NbTaC$_2$ [R$\bar{3}$m], (11$\bar{2}$0) face, 6.2 Å thick film | LDA | surface energy: 3.74 J/m2
rock-salt stannous selenide, (001) face, 17.8 Å thick film | r2SCAN (remark: doubtful: it includes the strain energy of another functional's geometry) | surface energy: 0.14 J/m2
CsCl-type ruthenium monoaluminide, (110) face, 6.3 Å thick film | PET-OMat-S (machine-learned potential) | surface energy: 2.11 J/m2
NiRu [P4/mmm], (110) face, 10.9 Å thick film | SevenNet-l3i5 (machine-learned potential) | surface energy: 2.26 J/m2
Pb$_2$TeSe [Pmc2$_1$], (110) face, 12.9 Å thick film | LDA (remark: doubtful: it includes the strain energy of another functional's geometry) | surface energy: 0.20 J/m2
tetragonal silver gallium disulfide, (110) face, 6.0 Å thick film | PBE+D3(BJ) (remark: doubtful: it includes the strain energy of another functional's geometry) | surface energy: 0.66 J/m2
GaScN$_2$ [Pmn2$_1$], (100) face, 10.0 Å thick film | AM05 (remark: doubtful: it includes the strain energy of another functional's geometry) | surface energy: 1.38 J/m2
ZnSiN2 [R3m], (11-20) surface, 4.6 Å film | LDA (remark: doubtful: it includes the strain energy of another functional's geometry) | surface energy: 1.95 J/m2
AuCd-type PtMo, (001) face, 9.8 Å thick film | EAM (force field) | surface energy: 2.06 J/m2
Ru2PSb [Pmn21], (100) surface, 6.3 Å film | MACE-MPA-0 (machine-learned potential) | surface energy: 1.21 J/m2
BaHg [Pm-3m], (110) surface, 17.3 Å film | LDA (remark: doubtful: it includes the strain energy of another functional's geometry) | surface energy: 0.55 J/m2
CoCuAl [F-43m], (110) surface, 5.9 Å film | SevenNet-l3i5 (machine-learned potential) | surface energy: 1.30 J/m2
NbTaP$_2$ [Pc], (010) face, 9.4 Å thick film | PET-MAD-S 1.6 (machine-learned potential) | surface energy: 2.29 J/m2
AlCu [Pmmn], (001) surface, 10.3 Å film | r2SCAN (remark: doubtful: it includes the strain energy of another functional's geometry) | surface energy: 1.48 J/m2
ZnCd$_3$S$_2$Se$_2$ [Cm], (010) face, 10.3 Å thick film | PBEsol | surface energy: 0.35 J/m2
Pb3SSeTe [I4mm], (100)-oriented surface, 4.4 Å film | PBE (remark: doubtful: it includes the strain energy of another functional's geometry) | surface energy: 0.13 J/m2